First-principles data

Cu1 Ti2 V3 (space group R-3m, #166) by TM → DOS within ~0.2 eV of E<sub>F</sub> 1.131 states/eV per atom